DFT results

PBE gives Pb_Na (5-fold site) in NaBiTeSe (#156) (1 in 8) a cell length a of 5.212 Å, a unit cell dimension c of 13.23 Å, a doped-site bond distance d_avg, averaged over the 5 nearest neighbours of 3.096 Å and a per-atom volume change ΔV/V_0 of 0.077 %.

PBEsol gives the (110) surface of Ba2S3 (I41md) (8.6 Å film) an EA of 2.08 eV.

HSE06 gives Pb3ZrTi2O9 (#25) a theoretical largest gap near E_F of 3.520 eV and a theoretical energy of the lowest unoccupied state relative to the highest occupied state of 3.520 eV.

HSE06@PBE gives the (100) surface of GaAl2P3 (Imm2) (7.7 Å film) an ionization energy of 6.12 eV.

r2SCAN predicts that a (11-20)-oriented surface of GaAl2N3 (#164) (7.3 Å film) has an EA of 4.18 eV.

PBE gives C_As (site 2 of 5) in In3Ga3PAs5 (#156) (20% C) a cell length a of 4.027 Å, a unit cell dimension c of 20.47 Å, a doped-site bond distance d_avg, averaged over the 4 nearest neighbours of 2.289 Å and a per-atom volume change ΔV/V_0 of -8.512 %.

MACE-MPA-0 (machine-learned potential) predicts that CdInAlO4 (R3m) has a bulk modulus B of 144 GPa.

MACE-MPA-0 (machine-learned potential) predicts that Li_i^0 in Hf2ZrTiO8 (#35) (24-atom cell, from the pure elements) has a formation energy of -1.29 eV.